Simulation summary

amorphous InGaZnO4 of low density (5.24 g/cm³), O atom (bonded to 1 In and 2 Ga; 2.48 Å from the defect) at interstitial H (charge -1; as H on metal; nearest metals Ga at 1.6 Å, Ga at 1.8 Å, Ga at 2.6 Å, Zn at 2.7 Å and Zn at 3.4 Å); r²SCAN (remark: such values missed their lab check; a learned potential made the glass; usually not the lowest form at this charge); ¹⁷O NMR quadrupolar coupling parameter C_Q 5.23 MHz; η_Q 0.26